## oxygen vacancy (V_O) close to the interface of gallium-terminated GaAs(001) with Al2O3, 0.1 Å into the amorphous Al2O3 from interface 2, the lower cation-terminated (001) face of GaAs against Al2O3, at a site bonded to 1 Al + 2 Ga
hybrid DFT (HSE06) results
remark: one site in one model; one charge is only metastable; this method missed its lab check; includes rebonding
trap energy ET − Ev in GaAs band-edge reference, vertical transition +1 → 0: 0.67 eV
E_relax after vertical transition (+1 → 0): 0.92 eV
mass-weighted structural difference between the equilibrium geometries in charge states +1 and 0: 5.5 amu^½ Å